- CaAuZn₂Al (Imm2): r2SCAN C11 81.7 GPa, C12 58.3 GPa, C13 74.8 GPa, C22 89.1 GPa, C23 63.3 GPa, C33 112 GPa
- Gd3FeO6 (Cmc21): r²SCAN+U C11 241 GPa, C12 82.0 GPa, C13 91.9 GPa, C22 232 GPa, C23 90.9 GPa, C33 289 GPa
- Ba₃Zn₈ (Immm): r2SCAN C11 55.1 GPa, C12 19.3 GPa, C13 31.8 GPa, C22 62.6 GPa, C23 32.6 GPa, C33 52.9 GPa
- YAgTeS (P2₁): r²SCAN+rVV10 C46 0.3 GPa
- Sm₄N₂S₃ (C2/m): r2SCAN C46 -9.1 GPa
- LaMg₂Cu₉ (P6₃/mmc): r2SCAN C11 164 GPa, C12 75.6 GPa, C13 74.8 GPa, C33 175 GPa, C44 42.6 GPa
- LaAl₂B₂₈ (P1): r2SCAN C24 13.8 GPa, C25 -8.8 GPa, C26 23.4 GPa, C34 5.6 GPa, C35 -17.2 GPa, C36 -3.8 GPa
- CsCrP2O7 (P21/c): r²SCAN+U C44 35.2 GPa, C55 46.3 GPa, C66 73.1 GPa, C15 -1.8 GPa, C25 4.1 GPa, C35 3.2 GPa
- ScNi₆Ge₄ (P-6m2): r2SCAN C11 236 GPa, C12 140 GPa, C13 132 GPa, C33 240 GPa, C44 68.9 GPa
- Zr₂Ti₂C₃ (C2/m): r2SCAN C44 149 GPa, C55 121 GPa, C66 158 GPa, C15 25.8 GPa, C25 -7.4 GPa, C35 4.9 GPa
- LaAgAuAl₂ (I-4m2): r2SCAN C11 140 GPa, C12 48.2 GPa, C13 75.7 GPa, C33 128 GPa, C44 39.7 GPa, C66 29.1 GPa
- Ag₄OF₂ (C2/m): r2SCAN C11 133 GPa, C12 57.2 GPa, C13 83.4 GPa, C22 92.0 GPa, C23 69.3 GPa, C33 117 GPa
- Zn₂CoF₆ (C2/c): r²SCAN+U C44 20.1 GPa, C55 41.8 GPa, C66 35.8 GPa, C15 -15.9 GPa, C25 2.1 GPa, C35 -2.8 GPa
- Cr₂NiIr (P4/mmm): r2SCAN C11 291 GPa, C12 141 GPa, C13 144 GPa, C33 344 GPa, C44 177 GPa, C66 172 GPa
- NiCrF₆ (R-3): r²SCAN+U C11 74.7 GPa, C12 -9.3 GPa, C13 31.6 GPa, C33 111 GPa, C44 57.3 GPa, C14 -24.8 GPa
- AgZn₂GaTe₄ (I-42m): r²SCAN+rVV10 C11 69.8 GPa, C12 41.5 GPa, C13 42.3 GPa, C33 67.4 GPa, C44 28.8 GPa, C66 28.9 GPa
- C₄H₁₆I₄N₂O₂Pb (P2₁/c): r²SCAN+rVV10 C46 -1.9 GPa
- Cu₂HfIn (P6₃/mmc): r2SCAN C11 219 GPa, C12 109 GPa, C13 81.6 GPa, C33 223 GPa, C44 64.5 GPa
- Cu₂GeTe₃ (Cc): r²SCAN+rVV10 C46 -7.7 GPa
- ordered Ca₄Sb₀.₅As₂.₅ (I-4): r²SCAN+rVV10 C11 91.6 GPa, C12 27.1 GPa, C13 23.9 GPa, C33 104 GPa, C44 21.1 GPa, C66 13.8 GPa
- kingstonite (Rh₃S₄): r2SCAN C44 81.6 GPa, C55 71.4 GPa, C66 76.8 GPa, C15 21.1 GPa, C25 -15.6 GPa, C35 -6.6 GPa
- Y₃Cu₄Ge₄ (Immm): r2SCAN C11 208 GPa, C12 71.1 GPa, C13 51.9 GPa, C22 186 GPa, C23 52.7 GPa, C33 214 GPa
- Ba3CaMo2O9 (C2): r²SCAN+U C46 7.5 GPa
- Sc₂FeCo₂ (Immm): r2SCAN C44 18.2 GPa, C55 37.7 GPa, C66 60.0 GPa